Cl1 Er1 O3 Se1 [Pnma, orthorhombic]
functional: r2SCAN meta-GGA
remark: without LO-TO splitting
top zone-centre optical mode: 880 1/cm